Calculated properties

Formula & System & Theory & Remark & Electron barrier (interface that the polarization points away from) [eV] & Electron barrier (interface that the polarization points toward) [eV] & Hole barrier (interface that the polarization points away from) [eV] & Hole barrier (interface that the polarization points toward) [eV] \\
\hline
a shorted capacitor of polar (Pca21) Hf0.5Zr0.5O2 (111) between Pt(111) electrodes & 8 cation planes thick, ordered alloy, fcc Pt strained to fit the film, abrupt single-domain model, polarization counted from cubic fluorite & PBEsol with a finer k-mesh on r²SCAN+rVV10 geometries & the same calculation in HSE06 missed its lab check; an electrode reconstructed & 2.12 & 2.11 & 1.90 & 1.91 \\